Calculated properties

wurtzite BP (P63mc), +3% uniaxial strain along [0001] / HSE06@PBE / theoretical energy gap 1.67 eV [measured: unstrained BP (F-43m): band gap 2.0 eV (298 K)]